Computed values

Pb1 Te4 Y2 [P-1, #2] was studied in MN12-SX, where its calculated maximum bandgap in the neighbourhood of the Fermi energy equals 1.467 eV and its calculated E_gap (HOMO-LUMO) equals 1.467 eV.

Within r2SCAN+SOC, a Nb atom occupying a Ti lattice site (Nb(Ti)) (site 1 of 2) in C4 Mo1 Ti2 V1 [R3m, #160] (1 in every 8 substituted) (remark: doubtful: the cells may differ in a second way, such as a distortion that only some of them made, so their differences needn't come from the stated change) is found to have a mean density of states in a window of roughly ±0.4 eV centred on E_F of 0.333 states/eV per atom.

Within DFT-PBEsol, a (10-10) slab of Co2 Cu1 Ni2 (slab thickness of about 8 Å, indexed in the ordered cell, Ni atoms nearest the surface replaced with Ir) is found to have a ⟨d_NN⟩ of 2.388 Å, a vertical height h between the lowest and highest atoms of 7.913 Å and a minimum distance d_min from a substitution site to any atom in the rest of the slab of 2.448 Å.

A two-dimensional structure of Pt3 S5 Se1 was studied in HISS (remark: doubtful), where its valence band maximum below the vacuum level equals 7.01 eV.

A Ni atom occupying a Pt lattice site (NiPt) in Ir1 Mg1 Pt1 Ti1 [I-4m2, #119] (1 in every 8 substituted) was studied in r2SCAN+rVV10 (remark: doubtful: the average over energy may be far from the value at the Fermi level itself, and can even change the other way), where its mean density of states in a window of roughly ±0.4 eV centred on E_F equals 0.344 states/eV per atom.

Within DFT-r2SCAN, a neutral P vacancy in NiAs-type AlP [P63/mmc] (48-atom cell) is found to have a mean density of states in a window of roughly ±0.4 eV centred on E_F of 0.114 states/eV per atom.

Within DFT-HSE06, Ir1 Ni2 Pt1 Sc2 [C2/m, #12] is found to have a shear sound speed (polycrystalline) of 2.562 km/s and an elastic-constant Debye temperature T_D of 345.9 K.

Within EAM (force field), the (11-20) surface of Co1 Fe1 Ni1 Pt1 [R3m, #160] (5.2-Å-thick slab) is found to have an E_surf of 2.39 J m⁻².

Al1 Cu4 Ga1 Ni6 [C2/m, #12] was studied in HISS, where its calculated band-gap energy equals 0.00 eV.

Ge1 Hg1 Rb2 Se4 [I-4, #82] was studied in DFT-r2SCAN, where its calculated maximum bandgap in the neighbourhood of the Fermi energy equals 1.441 eV and its calculated E_gap (HOMO-LUMO) equals 1.441 eV.

Within DFT-r2SCAN, an Ir atom occupying a Si lattice site (IrSi) in Ni2 Si2 Zr1 [I4/mmm, #139] (1 in every 10 substituted) is found to have a cell parameter a of 3.744 Å, a c-axis lattice parameter of 9.830 Å, a ⟨d⟩ from the doped site to its 5 NNs of 2.433 Å and a ΔV/V (per-atom volumes) of 1.623 %.

Within DFT-HSE06, the (10-10) surface of ScPdP [P-62m] (5.7 Å film) is found to have a calculated band-gap energy of 0.00 eV.

Within DFT-PBEsol, a Cd atom occupying a Nb lattice site (CdNb) in Nb1 S1 [P3m1, #156] (1 in every 18 substituted) is found to have a mean density of states in a window of roughly ±0.4 eV centred on E_F of 0.582 states/eV per atom.

Within HSEsol, the (001) surface of Y2InN [Cmcm] (9.6 Å film) is found to have a work function Φ of 3.03 eV.

Al1 Cu1 Se1 Te1 [Cc, #9] was studied in DFT-PBEsol (remark: doubtful), where its ε(0) equals 11.2.

Within DFT-PBEsol, the (110) surface of C1 Ti1 V1 [I-42d, #122] (4.8-Å-thick slab) is found to have an E_surf of 3.13 J m⁻².

Within DFT-HSE06, the (100) surface of Bi1 O3 V1 [Pnma, #62] (5.6-Å-thick slab) (remark: doubtful: this k-mesh is coarse for a metal) is found to have an E_vac − E_CBM of 3.21 eV.

Within r2SCAN+D3(BJ), Hf3 S5 Se5 Ti2 [Cm, #8] is found to have a mean interlayer spacing ⟨d⟩ of 6.055 Å.

Neutral La on the Au site (LaAu) (4-fold site) in Au3 Ga4 La2 Zn1 [P-4m2, #115] (30-site supercell, all Δμ = 0 relative to the elemental phases) was studied in DFT-PBEsol, where its E_form equals 1.87 eV.

Within r2SCAN+SOC, Mo substituting for Ta (site 3 of 3) in VTaC2 [P3] (1 in 9) is found to have a substitution energy E_sub of 0.60 eV.

LiBaBi [P63/mmc] was studied in PBEsol+D3(BJ) (remark: doubtful), where its average electron effective mass equals 0.31 m_e.

Within PET-OMat-S (machine-learned potential), Ba4 In3 Mg1 Sr8 [I4mm, #107] is found to have an isotropic shear modulus μ (Hill approximation) of 9.74 GPa, an E_Hill of 23.70 GPa, a highest Γ-point phonon frequency of the simulation cell of 149.4 1/cm, a formation energy referenced to the P4mm phases of BaSr2Mg and BaSr2In of 0.691 meV atom⁻¹, a ν_H of 0.217 and a longitudinal wave velocity of the polycrystalline aggregate of 2.753 km/s.

A neutral N vacancy (VN) (site 2 of 3) in As3 In8 N3 P2 [Pm, #6] (32-site supercell, all Δμ = 0 relative to the elemental phases) was studied in r2SCAN+D3(BJ)-ATM, where its E_form equals 0.50 eV.

A Re atom occupying a Mg lattice site (ReMg) in orthorhombic MgSiN2 (12.5% Re doping) was studied in DFT-PBEsol (remark: doubtful: differences from other cells or methods may come from unequal k-meshes, smearings or other settings), where its maximum spin magnetic moment on a single atom equals 0.410 μB.